Q: What does HSE06 on HSE06+D3(BJ) geometries give for an added Cl atom (bonded to 1 Hf at 2.38 Å; 1.2 Å into the amorphous HfO2 from the interface) at an O dangling bond (backed by one Hf) with Cl in place of the O (charge 0; 1.2 Å into the amorphous HfO2 from the interface) in a stack of amorphous HfO2 on monolayer WSe2 (remark: one small model of the interface)?
A: The ground-state intrinsic atomic orbital charge q_IAO of Cl is -0.38 e.